Computed values

CH2* on Al3Ti(110) (Al-terminated) with 12.1 C per nm² pre-adsorbed, cell cross-section 1.4 nm^2 by rev-vdW-DF2 (remark: the surface itself rearranges; the layer rearranges into a lower form than its reference; an adsorbed state may be short-lived; the search may have missed a lower arrangement of the layer; may include a further rebuilding of the surface) -> ΔWF on adsorption -0.04 eV, harmonic ν_max of the adsorbate 2997 1/cm
bare C54-TiSi2(001), surface Si atom (bonded to 4 Ti, and to Si of the adsorbate; 0.1 Å above the adsorbate-free surface's top heavy atom) beside reacted SiMe3(OMe) (split into C3H9Si (on Si and Ti) and CH3O (on Ti)), coverage 0.64 per nm² by RPBE ΔSCF on r²SCAN+rVV10 geometries (remark: its lab check passed, but had no case like this; the thin slab distorts; the surface is metastable, as it has a lower form; other products may be lower) -> Si 2p3/2 binding energy (referenced to the Fermi level, calibrated to one measured line) 99.24 eV, Si 2p3/2 BE shift from the substrate signal 0.16 eV
individual N atom on the (100) surface of W by r²SCAN+rVV10 (remark: the slab's magnetism may be an artefact) -> distance to the closest W atom at the energetically most favorable site 2.17 Å, height h at the preferred adsorption site, above the top atom of the clean surface 0.56 Å, Bader charge at the preferred adsorption site -1.52 e, adatom spin moment magnitude (Hirshfeld) at the preferred adsorption site 0.00 μB
a-Ga-Zn-O (cation ratio Ga:Zn = 1:2), O atom (neighbours Zn at 1.95 Å (which has 3 O), Zn at 1.96 Å (4 O), Zn at 1.98 Å (5 O), Zn at 1.99 Å (4 O); 2.65 Å from the defect) at an O vacancy (charge 0; the missing O was bonded to 1 Ga and 3 Zn; nearest metals Zn at 1.4 Å, Ga at 1.7 Å, Zn at 1.9 Å, Zn at 2.4 Å and Zn at 3.4 Å), broadening = 1 eV, energy calibrated to expt. ZnO peak by LAK with a full core hole on r²SCAN geometries (remark: such values missed their lab check; a learned potential made the glass) -> oxygen K-edge XAS onset (0.25 Mb cross-section threshold) 531.88 eV, centroid energy of the O K-edge absorption spectrum between 528 and 548 eV 538.74 eV, O K-edge XAS peak position (1st of 3 peaks) 534.3 eV, O K-edge absorption peak energy (2nd of 3 peaks) 537.5 eV, O K-edge absorption peak energy (3rd of 3 peaks) 543.8 eV